Al substituting for Sc at the Σ11 (113)[1-10] symmetric tilt grain boundary in L12 Al3Sc (0.9 solute atoms per nm²) was studied in PBEsol + Landauer transport (remark: the same calculation in r2SCAN missed its lab check on pure metals' clean boundaries; may not be converged), where its additional specific resistance due to the solute equals -0.18 fΩ m², its areal resistance equals 1.53 fΩ m², its mean electron reflection probability equals 46.8 % and its Landauer conductance divided by cross-sectional area equals 0.3059 ×10¹⁵ S/m².
Within LAK + Landauer transport, Si substituting for Co at the Σ11 (113)[1-10] symmetric tilt grain boundary in fluorite CoSi2 (GB solute coverage = 2.13 atoms nm⁻²) (remark: the same calculation in r2SCAN missed its lab check on pure metals' clean boundaries; the solute hardly binds there; the solute's site lies off the boundary plane; may not be converged) is found to have an additional specific resistance due to the solute of 0.050 fΩ m², an areal resistance of 2.11 fΩ m², a mean electron reflection probability of 62.7 % and a Landauer conductance divided by cross-sectional area of 0.2971 ×10¹⁵ S/m².
Mg at the Σ5 (210)[001] symmetric tilt grain boundary in fcc Ir (substituting for Ir, 1.21 solute atoms per nm²) was studied in r2SCAN + Landauer transport (remark: this method missed its lab check on pure metals' clean boundaries; may not be converged), where its additional specific resistance due to the solute equals 0.078 fΩ m², its areal resistance equals 0.533 fΩ m², its mean electron reflection probability equals 52.3 % and its Landauer conductance divided by cross-sectional area equals 0.9797 ×10¹⁵ S/m².
Ta at the symmetric tilt GB in hcp Ru with boundary plane (11-21) and tilt axis [1-100] (Ru-site substitution, solute areal density 4.77 nm⁻²) was studied in PBEsol + Landauer transport (remark: the same calculation in r2SCAN missed its lab check on pure metals' clean boundaries; may not be converged), where its additional specific resistance due to the solute equals 0.207 fΩ m², its areal resistance equals 0.605 fΩ m², its mean electron reflection probability equals 48.6 % and its Landauer conductance divided by cross-sectional area equals 0.8041 ×10¹⁵ S/m².
Within r2SCAN + Landauer transport, the H-decorated Σ3(112)/[1-10] STGB in fcc-Rh (interstitial solute, 2.83×10¹⁴ atoms/cm²) (remark: this method missed its lab check on pure metals' clean boundaries; may not be converged) is found to have an additional specific resistance due to the solute of -0.005 fΩ m², an areal resistance of 0.362 fΩ m², a mean electron reflection probability of 45.6 % and a Landauer conductance divided by cross-sectional area of 1.258 ×10¹⁵ S/m².
Within LAK + Landauer transport, Co substituting for Cu at the (112)[1-10] symmetric tilt grain boundary in θ-CuAl2 (1.21 solute atoms per nm²) (remark: the same calculation in r2SCAN missed its lab check on pure metals' clean boundaries; may include another fault beside the boundary; a lower structure may exist; may not be converged) is found to have an additional specific resistance due to the solute of 0.073 fΩ m², an areal resistance of 0.685 fΩ m², a mean electron reflection probability of 40.0 % and a Landauer conductance divided by cross-sectional area of 0.5842 ×10¹⁵ S/m².
Within r2SCAN + Landauer transport, Sc at the Σ5 (210)[001] symmetric tilt grain boundary in fcc Cu (substituting for Cu, 7.0 solute atoms per nm²) (remark: this method missed its lab check on pure metals' clean boundaries; the solute changed the boundary's structure; may not be converged) is found to have an additional specific resistance due to the solute of 0.369 fΩ m², an areal resistance of 0.510 fΩ m², a mean electron reflection probability of 37.1 % and a Landauer conductance divided by cross-sectional area of 0.7283 ×10¹⁵ S/m².
Within PBEsol + Landauer transport, interstitial O at the asymmetric 48.9° grain boundary (1 -4 0)/(-10 -2 7) (Σ51) in bcc Mo (site ranked 10 of 121 from the most stable by a learned potential, 0.81 solute atoms per nm²) (remark: the same calculation in r2SCAN missed its lab check on pure metals' clean boundaries; the solute changed the boundary's structure) is found to have an additional specific resistance due to the solute of 0.012 fΩ m², an areal resistance of 0.993 fΩ m², an electron reflection coefficient R (mean), (1 -4 0) side incidence of 56.6 %, an electron reflection coefficient R (mean), (-10 -2 7) side incidence of 54.3 % and a Landauer conductance divided by cross-sectional area of 0.5581 ×10¹⁵ S/m².